DFT results

Calculations on rhombohedral Zr6O3N (R-3, rhombohedral) with SevenNet-l3i5 (machine-learned potential) yield a G_H of 63.91 GPa, a VRH-averaged elastic modulus E of 173.9 GPa, a highest zone-center phonon frequency of the computed cell of 509.8 cm⁻¹, a total energy with respect to the R3-ordered phase of 11.76 meV per atom, a Poisson's ratio (Voigt–Reuss–Hill average) of 0.361 and a polycrystalline longitudinal sound velocity of 6.479 km s⁻¹.

Calculations on tetragonal Ca2V2Ni11Pd (I4/mmm, tetragonal) (at 2 GPa) with r²SCAN yield a unit-cell parameter a of 5.227 angstrom, a cell length c of 14.55 angstrom, a density ρ of 7.800 g/cm3, an average nearest-neighbor distance of 2.490 angstrom, a shortest V nearest-neighbour distance of 2.474 angstrom and a longest V bond length in the first coordination shell of 2.614 angstrom.

With HSE06, we obtain for BaSrPb (P4/nmm) (on the lattice of BaCaPb) a computed bandgap of 0.26 eV.

With PBEsol, we obtain for MgCd2Se3 (P3m1) (remark: doubtful) a one-third of the trace of the high-frequency dielectric tensor of 6.665 and an orientationally averaged refractive index in the long-wavelength limit of 2.582.

Calculations on tetragonal TiCo5Al4 (P4/mmm, tetragonal) (+3% uniaxial deformation along [110]) with PBEsol yield a near-Fermi-level density of states (DOS, window half-width ≈ 0.2 eV) of 0.503 states/eV per atom, a spin polarization near the Fermi level of 7.89 %, a maximum site-projected spin moment of 0.298 μ_B, an E_strained − E_unstrained of 9.030 meV per atom and an applied uniaxial stress (σ > 0 for tension) of 8.706 GPa.

With evGW0@r2SCAN, we obtain for orthorhombic MgZnGa2Al2O8 (Imm2, orthorhombic) ((001)-plane biaxial strain: -1.5%, cell clamped out of plane) a threshold energy for strong absorption (10 per micrometer) of 7.428 eV, a reflectivity at 589 nm of 6.669 %, a refractive index at a wavelength of 589 nm of 1.696, a k (589 nm) of 0.000, a refractive index at a wavelength of 193 nm of 1.886 and a k (193 nm) of 0.000.

Calculations on trigonal Ba3MnBi2O9 (P-3m1, trigonal) with CHGNet 0.3.0 (machine-learned potential) yield a lowest zone-centre optic mode frequency (negative when imaginary) of -73.95 cm⁻¹.

Calculations on HfNbCPb (P-3m1) with SOGGA yield a near-Fermi-level density of states (DOS, window half-width ≈ 0.2 eV) of 0.402 states/eV per atom.

With PET-OMat-S (machine-learned potential), we obtain for monoclinic PtPdV6Si4 (Pm, monoclinic) (-3% uniaxial deformation along [010]) an E_strained − E_unstrained of 4.051 meV per atom and an applied uniaxial stress (σ > 0 for tension) of -2.608 GPa.

With PBEsol, we obtain for trigonal Tl2PuCl6 (P-3m1, trigonal) a V/N of 28.5 Å³/atom.

With PBEsol, we obtain for FrCs2Ag3Sb2 (R-3m) a density ρ of 6.097 g/cm3, an average nearest-neighbor distance of 3.149 angstrom, a unit-cell parameter a of 6.590 angstrom, a cell length c of 22.94 angstrom and a Cs-site bond length averaged over the 14 nearest neighbours of 3.922 angstrom.

With LDA, we obtain for ReMo3S7Se (P3m1) a near-Fermi-level density of states (DOS, window half-width ≈ 0.4 eV) of 0.363 states/eV per atom, a spin polarization near the Fermi level of 6.46 % and a maximum site-projected spin moment of 0.323 μ_B.